First-principles data

ωB97X-D3(BJ) run on gaseous IrOBr3⁺, doublet, cation of: tribromooxoiridium finished: lowest Hirshfeld spin population on a single Br atom = 0.02, maximum Hirshfeld atomic spin population for Br = 0.10
HSE06 run on wurtzite gallium mononitride, Cu substitutional on Ga, charge -1, spin 1/2, about Cs symmetry, nucleus: N with 3 Ga at 1.90 to 1.91 Å and 1 Cu at 2.05 Å, 2.05 Å from the atom with the most spin finished: Np↑ − Np↓ in the atom's PAW sphere = 0.018 electrons
PBEsol on HSE06 geometries run on Si(001)/SiO2/HfO2 stack, interstitial H (charge -1; 0.9 Å into the amorphous SiO2 from the Si/SiO2 interface at the channel's upper face; nearest its centre are H at 0.0 Å, Si at 1.5 Å and O at 2.3 Å) in a stack (remark: atoms' shifts narrowly missed their lab check; one small model of the interface) finished: change in initial-state Si 2p binding energy caused by the defect at one atom 4.1 Å from its centre = -0.48 eV, change in initial-state Si 2p binding energy caused by the defect at one atom 4.2 Å from its centre = -0.39 eV
r2SCAN run on amorphous phase of In-Ga-Zn-O with 4:1:1 cation stoichiometry, Ga atom (bonded to 4 O; to 5 O without the defect; 2.31 Å from the defect) at an O vacancy (charge +2; the missing O was bonded to 2 In, 1 Ga and 1 Zn; nearest metals Ga at 2.3 Å, In at 2.3 Å, In at 2.5 Å, Zn at 2.7 Å and In at 3.6 Å) (remark: not checked against measurements; a learned potential made the glass; includes a lasting rearrangement of the glass; without the cell's charged background, about 0.2 eV higher per unit of positive charge; with the core hole its sign may differ) finished: initial-state Ga 1s core-level binding energy shift relative to the Ga average in the defect-free film = 0.01 eV, ΔEB(Ga 1s, initial state) with respect to the same site in the defect-free cell = 0.13 eV
BEEF-vdW on rescaled rev-vdW-DF2 geometries run on Ag-doped Rh(110) (one substitutional dopant, site 4.0 Å below the surface) (remark: the same calculation in rev-vdW-DF2 missed its lab check on pure metals) finished: substitutional formation energy E_form (Ag supplied by solid silver, Rh removed to solid rhodium) = 1.04 eV, energy of the impurity at this site relative to the same kind of site 5.2 Å deep (negative means more stable here) = -0.05 eV
r2SCAN with semicore states run on amorphous InGaZnO4 with a low mass density of 5.53 g cm⁻³, O atom (bonded to 1 In and 3 Zn at 1.88 to 2.12 Å), quenched structure 2, no defects (remark: such values missed their lab check; a learned potential made the glass) finished: ¹⁷O C_Q = -1.45 MHz
r2SCAN+rVV10 run on lone iron atom on a free-standing one-layer 1H-MoSe2 membrane with one missing Se atom in the top face, relaxed adsorption geometry, approach from above finished: Bader charge on the Fe atom = 0.39 e, atomic moment of iron by Hirshfeld analysis = 3.33 μ_B, net magnetic moment (spin) = 4 μ_B, shortest Fe–Mo distance d_min = 2.55 Å
ωB97M-V//ωB97X-D3(BJ) run on gaseous Mo(iPrCp)H⁻, sextet, anion of: hydrido(isopropylcyclopentadienyl)molybdenum (remark: a ground state's spin is unsure) finished: doublet–sextet electronic energy gap, E(doublet) − E(sextet) = 0.14 eV, change in electronic energy from sextet to quartet = 0.38 eV
RPBE run on Al3Zr [I4/mmm], off-center F on Al's site, the 4e Al site, D023 structure (remark: not checked against measurements) finished: ΔEf relative to the most stable F site (Al-rich limit set by E_f = 0 for a native defect) = 2.22 eV, ΔEf relative to the most stable F site (Zr-rich limit set by E_f = 0 for a native defect) = 0.09 eV, formation energy above that of the most favorable F site, for chemical potentials at the middle of their allowed range = 0.58 eV
r2SCAN-D4//PBE0-D3(BJ) run on gas-phase reaction ZnMeEt → ZnHMe + C2H4 (remark: not checked against measurements) finished: ΔrH(298 K) = 107.5 kJ/mol
ωB97M(2)//PBE0-D3(BJ) run on the gas-phase reaction Ge(Me-amd)2 → Ge(Me-amd) + Me-amd, Me-amd: N,N'-dimethylacetamidinato (remark: not checked against measurements) finished: BDE at 298 K = 305.8 kJ/mol
transition-state theory on PBEsol with r2SCAN+rVV10's prefactor run on lone ruthenium adatom on a pseudomorphic Rh monolayer film on Ir(111) (remark: not checked against measurements; the added element's arrangement is assumed) finished: single-path hopping rate in the most favourable direction at 25 °C = 1.2e+08 s⁻¹, single-path hopping rate in the most favourable direction at 100 °C = 8.6e+08 s⁻¹, single-path hopping rate in the most favourable direction at 250 °C = 7.9e+09 s⁻¹, single-path hopping rate in the most favourable direction at 400 °C = 2.7e+10 s⁻¹
HSE06 run on Σ5 (310)[001] symmetric tilt grain boundary in diamond-cubic Ge (remark: not checked against measurements) finished: work of separation, W_sep = 1.97 J m⁻²
PBEsol ΔSCF on r2SCAN+rVV10 geometries run on bare Si(100) in the p(2×2) buckled-dimer reconstruction, B atom (bonded to 3 H, and to 2 Si of the surface) of intact adsorbed BH3, adsorbate coverage of 0.85 per nm² (remark: not checked against measurements; partly dissociated, with a bond stretched by over 18%) finished: B 1s chemical shift referenced to the boron atom bonded to 3 H in the free BH3 molecule = -4.50 eV
transition-state theory on r2SCAN+rVV10 run on bare W(110), HfCl4 adsorbed on a full inhibitor layer of 2,2,6,6-tetramethyl-3,5-heptanedione (enol) (bound by Hthd → C11H19O2* + ½ H2; 1.3 per nm²), less one molecule per cell,, 1.48 nm² cell, gas at 10 Pa (remark: not checked against measurements; with estimated vibrations) finished: log10 of the equilibrium fractional coverage by the intact molecule at 250 °C, ignoring reactions = 0.0
transition-state theory on r2SCAN+rVV10 run on amorphous SiO2 with 4.1 OH per nm², reaction O-H* + Hf(NMe2)4 → O-Hf(NMe2)3* + HNMe2 (Hf(NMe2)4 = tetrakis(dimethylamido)hafnium) at a full inhibitor layer of bis(dimethylamino)dimethylsilane (bound by SiMe2(NMe2)2 + H* → SiC4H12N* + C2H7N; 2.1 per nm²), less one molecule per cell,, 1.45 nm² cell, gas at 10 Pa (remark: not checked against measurements; from a constrained structure, not a true saddle; one patch of a glass that a learned potential made; the reference layer relaxed to a lower form; the slab has a lower form; with estimated vibrations) finished: Ea(from adsorbed state, 250 °C) in the Arrhenius rate law = 0.13 eV, log10(A / s⁻¹) for the reaction from the adsorbed state at 250 °C = 9.9, log10(k/s⁻¹) from the adsorbed state at 250 °C = 8.7, decadic logarithm of the reverse reaction rate constant, k in s⁻¹, at 250 °C = 0.7, log10 of the reactive uptake coefficient at 250 °C = -4.2
PBEsol run on antipolar orthorhombic (Pbca) Hf0.5Zr0.5O2 with Zn on 9.38% of the cation sites and compensating vacancies on 4.69% of the O sites, stress-free, one quasi-random Zr15Hf14Zn3O61 cell (remark: not checked against measurements) finished: shortest cell edge in the pseudocubic setting = 5.035 Å, median of the three pseudocubic lattice parameters = 5.100 Å, longest pseudocubic lattice parameter = 5.168 Å
HSE06 on r2SCAN geometries run on amorphous In-Ga-Zn oxide (In:Ga:Zn = 1:3:6), Zn atom (bonded to 4 O; 2.56 Å from the defect) at interstitial H (charge -1; as a hydroxyl; nearest metals Zn at 2.4 Å, Zn at 2.5 Å, Zn at 2.6 Å, Ga at 2.6 Å and Zn at 3.0 Å) (remark: such values missed their lab check; a learned potential made the glass; metals trap two of the electrons, and in HSE06 such forms are almost never as stable as charge +1; includes a lasting rearrangement of the glass) finished: ⁶⁷Zn quadrupole coupling C_Q (eQV_zz/h) = 22.8 MHz
rev-vdW-DF2//r2SCAN+rVV10 run on amorphous HfO2 with 6.7 OH per nm², reaction O-H* + MoO2Cl2 → O-MoO2Cl* + HCl at a full inhibitor layer of acetylacetone (enol) (bound by Hacac + OH* → C5H7O2* + H2O; 3.3 per nm²), less one molecule per cell,, 1.19 nm² cell (remark: not checked against measurements; from a constrained structure, not a true saddle; one patch of a glass that a learned potential made; the products lie above the transition state) finished: transition-state energy relative to the separated reactants = -0.63 eV, ΔETS, inhibited minus uninhibited surface, each at its best site = 0.17 eV
ωB97M(2)//PBE0-D3(BJ) run on gas-phase reaction Al(EtCp)(CH3)2 → Al(CH3)3 + cyclo[C(CH2)CHCHCHCH] (remark: the same calculation in ωB97M-V missed its lab check on main-group barriers; a bond opens before this saddle, over an unknown barrier) finished: ΔH‡_298 (single step) = 200.2 kJ/mol
r2SCAN run on 4H-carborundum, C self-interstitial neighboring the N interstitial, 4H polytype, charge +1, Cs symmetry, local vibrational mode: the highest of 5 finished: change in harmonic wavenumber when the defect's carbon-12 atom is replaced by carbon-13 = -38.1 cm^-1, Δω_harm (¹²C→¹³C, one C at 1.34 Å from defect C) = -17.3 cm^-1
r2SCAN run on polar orthorhombic (Pca21) Hf0.5Zr0.5O2, (111) film at +3% biaxial strain, one quasi-random Hf16Zr16O64 cell, single domain, axis 1 the long one and 3 along the polarization as counted from fluorite (remark: not checked against measurements) finished: effective thin-film piezoelectric coefficient d33,f (substrate-clamped, along the surface normal) = -0.43 pm/V
ωB97M-V//ωB97X-D3(BJ) run on dissociative ionization of gaseous Co(SiH3)(CO) to Co(SiH3)⁺ + CO + 2e⁻ by electron impact (remark: not checked against measurements) finished: 0 K thermochemical threshold energy = 8.84 eV
HSE06 on r2SCAN geometries run on amorphous phase of In-Ga-Zn-O with 3:1:2 cation stoichiometry, Zn atom (bonded to 4 O; 2.33 Å from the defect) at interstitial H (charge -1; as a hydroxyl; nearest metals Zn at 2.3 Å, Zn at 2.5 Å, In at 2.6 Å, In at 2.6 Å and In at 2.9 Å) (remark: such values missed their lab check; a learned potential made the glass; it may ionize in a larger cell; metals trap two of the electrons, and in HSE06 such forms are almost never as stable as charge +1) finished: ⁶⁷Zn quadrupole coupling C_Q (eQV_zz/h) = 17.3 MHz
optB88-vdW//rev-vdW-DF2 run on conversion of Sc(cyclo[CCHCHCHCH])* to Sc* and cyclo[CCHCHCHCH]* on Al3Sc(111) with both Al and Sc in the terminating layer (remark: the same calculation in rev-vdW-DF2 missed its lab check; the saddle has no imaginary mode on a rigid slab; the program warned about an electronic state; a much lower path may exist; DFT didn't follow the whole path) finished: forward barrier Ea,fwd, referenced to the adsorbed reactant = 1.75 eV
LC-ωPBE-D3(BJ)/SMD//B3LYP-D4 with no outer waters run on the aqueous equilibrium [Ni(H2O)6]²⁺ + P2O7⁴⁻ ⇌ [Ni(P2O7)(H2O)4]²⁻ + 2 H2O, ligand, in any protonation state: pyrophosphate (remark: the same calculation in ωB97M-V/SMD missed its lab check; the method's mean absolute error on like measurements is 8.8 log units) finished: log K for binding at 25 °C = 29.3
B2GP-PLYP-D3(BJ)//ωB97X-D3(BJ) run on gaseous W(CO)4(N2), name: tetracarbonyl(dinitrogen)tungsten (remark: not checked against measurements) finished: vertical ionization potential = 8.27 eV, first adiabatic ionization energy = 8.21 eV, EA_vert = 1.75 eV, EA (adiabatic) = 2.00 eV, VDE of the anion = 2.07 eV
r2SCAN+rVV10 run on pristine ruthenium (0001) substrate, C atom (in C12H10Mo; bonded to H, 2 C and Mo; one of 7 alike) of reacted Mo(C6H6)2 (split into C12H10Mo (on Ru) and 2 × H (on Ru)), adsorbate coverage of 0.99 per nm² (remark: other products may be lower) finished: bonded C–H distance = 1.08 Å, minimum C–C bond length = 1.42 Å, largest bond length d(C–C) = 1.43 Å, bonded C–Mo distance = 2.23 Å, z coordinate relative to the highest non-hydrogen atom of the slab without adsorbate = 3.7 Å
r2SCAN+rVV10 run on pristine NiSi(010) in the Pnma setting with b as the smallest lattice parameter, surface Si atom (bonded to 4 Ni and Si, and to O of the adsorbate; 0.1 Å above the adsorbate-free surface's top heavy atom; one of 2 alike) beside intact adsorbed Mo(CO)6, adsorbate coverage of 0.89 per nm² (remark: the thin slab distorts; the surface is metastable, as it has a lower form; at best metastable, as a reacted form is lower; a bond of the surface opens) finished: min. Si-Ni bond distance = 2.27 Å, longest Si–Ni bond length = 2.43 Å, bond distance R(Si–Si) = 2.56 Å, interatomic distance of the Si-O bond (substrate to adsorbate) = 1.71 Å
r2SCAN ΔSCF on r2SCAN+rVV10 geometries run on clean (101) face of TiO2 in the anatase structure, surface Ti atom (bonded to 5 O, and to O of the adsorbate; 0.7 Å below the adsorbate-free surface's top heavy atom; one of 2 alike) beside reacted hexafluoroacetylacetone (enol) (split into C5HF6O2 (on Ti) and H (on O)), adsorbate coverage of 0.86 per nm² (remark: its lab check passed, but had no case like this; other products may be lower; less sure, as electrons probably drifted into a level that the hole pulls down; less sure for a transition metal in a compound) finished: titanium 2p3/2 core-electron binding energy shift (ΔCEBE) from the same level in the substrate = -0.04 eV, final-state relaxation term in BE(Ti 2p3/2) − BE(substrate Ti 2p3/2) = 0.06 eV
RPBE run on B1 titanium(IV) carbide, F substitutional on C (remark: not checked against measurements) finished: diagonal component of the isotropic elastic dipole tensor, P11 = P22 = P33 (positive for lattice expansion) = 5.9 eV
rev-vdW-DF2 run on 6-atom Mo cluster on the bare AlN(10-10) surface, minimum-energy configuration found, non-reacted with the surface (remark: the same calculation in r2SCAN+rVV10 missed its lab check; a larger cell may hold a lower, longer shape; the program warned about an electronic state; the flat form isn't level) finished: energy gain per atom on clustering of isolated adatoms (positive if clustering is favourable) = 2.17 eV, adatom detachment energy (one atom, final state an isolated adatom) = 2.97 eV, per-atom energy with the bulk metal as zero = 1.83 eV, per-atom atomization energy of the supported cluster, to free atoms and the bare surface = 4.93 eV, E_4 + E_2 − EN (adsorbed clusters, N the total number of atoms) = 2.95 eV, E_3 + E_3 − EN (adsorbed clusters, N the total number of atoms) = 3.05 eV